Simulation summary

Crystal  Space group  Case  Method  Result
BiInS3  Pm, No. 6  -  r²SCAN+rVV10  shear modulus 11 GPa; Young's modulus 30 GPa
ε-InSe  -  -  r²SCAN+rVV10  net magnetic moment 0.00 μB per atom
Ti9(SH)S17  P3m1  -  r2SCAN  volume 19.7 Å³ per atom
GaCr(BO3)2  R-3, No. 148  neutral oxygen vacancy defect  r2SCAN  change of the net moment by a vacancy 0.00 μB